PET-OMat-S (machine-learned potential) gives rhombohedral C (carbon) (R-3, #148) a relative energy (diamond lattice taken as zero) of 820.7 meV/atom.
GFN1-xTB (tight binding) gives BC8 tin a relative energy (diamond lattice taken as zero) of 61.59 meV/atom.
DFT (LDA) gives BC8 silicon a relative energy (diamond lattice taken as zero) of 121.5 meV/atom.
RPBE gives beta-tin germanium (I4₁/amd, #141) (remark: doubtful: it includes the strain energy of another functional's geometry) a relative energy (diamond lattice taken as zero) of 268.8 meV/atom.